According to SevenNet-l3i5 (machine-learned potential), HfGeTi2O8 (P3) has an energy of mixing from GeTiO4 and HfTiO4 in the P321 structure of -26.16 meV/atom.